First-principles data

N2OSiZr (space group Cc, no. 9) | DFT (PBE) (remark: doubtful) | direction-averaged hole mass mh (harmonic mean) 1.931 m0
Zn3SSeTe (space group P3m1) | DFT (PBEsol) | calculated lowest direct bandgap 0.365 eV
Mg4Zn3O7 (space group R-3m), R-3m order with 29% unlike pairs | DFT (PBE) | calculated density 4.881 g/cm^3 | nearest-neighbor distance averaged over all atoms 2.133 angstrom | a-axis lattice constant 3.033 angstrom | cell parameter along the c axis 51.91 angstrom
HfTaNb2N4 (space group C2/m), +2% uniaxial strain along [100] | r2SCAN meta-GGA | calculated Eg 0.00 eV
Br4CuGa (space group C2/m, no. 12) | SevenNet-l3i5+D3(BJ) (machine-learned potential) | min. optical phonon freq. at Γ (imag. as negative) -37.52 1/cm
GeZr (space group Pnma, no. 62) | PET-MAD-S 1.6 (machine-learned potential) | atomic volume 18.9 Å³ per atom
Hf2ZrTi2N5 (space group I4/mmm), -1.5% biaxial strain in the (001) plane | DFT (PBEsol) | density of states within about 0.2 eV of the Fermi energy 0.370 states/eV per atom | energy difference ΔE with respect to the unstrained lattice 11.12 meV/atom | average in-plane stress (σxx + σyy)/2 (tensile > 0) -11.41 GPa
BrF5Li6 (space group P2/m, no. 10) | DFT (PBE) | minimum distance from Li to its nearest neighbors 1.854 angstrom | distance from lithium to the furthest atom in its first coordination sphere 2.324 angstrom
Hg2NaSr (space group Fm-3m, no. 225) | PBE+rVV10L | calculated Eg 0.00 eV
F2GeO4V2 (space group Pnma, no. 62) | r2SCAN+rVV10 | net magnetic moment μ 0.44 μB/atom
O2Ti (space group P6422, no. 181) | GFN1-xTB (tight binding) | direction-averaged hole mass mh (harmonic mean) 2.618 m0; vs experimental value: O2Ti (anatase, I41/amd): hole mass 0.8 m_e
PtSiTi (space group F-43m, no. 216), (001) biaxial strain, ε∥ = -2.4%, ε⊥ = 0 | PBE0 | calculated Eg 2.33 eV
Si4TaTi2V (space group Pmmm, no. 47) | DFT (PBEsol) | a-axis lattice constant 3.483 angstrom | lattice parameter b 4.321 angstrom | cell parameter along the c axis 7.483 angstrom | calculated density 6.489 g/cm^3 | nearest-neighbor distance averaged over all atoms 2.536 angstrom | minimum distance from Ta to its nearest neighbors 2.613 angstrom
C5Ti4W (space group R-3m, no. 166), under uniaxial strain of +2.4% in the [0001] direction | GFN1-xTB (tight binding) | energy difference ΔE with respect to the unstrained lattice 5.687 meV/atom | longitudinal stress in uniaxial tension (+) or compression (−) 7.748 GPa
HfO6Pb2Ti (space group P4mm, no. 99) | MACE-MPA-0 (machine-learned potential) (remark: without LO-TO splitting) | highest-frequency Γ mode without LO–TO splitting 776 1/cm
HfO6Sr2Ti (space group Pmm2, no. 25) | DFT (PBEsol) (remark: doubtful: it includes the strain energy of another functional's geometry) | formation energy from the elements -3.28 eV/atom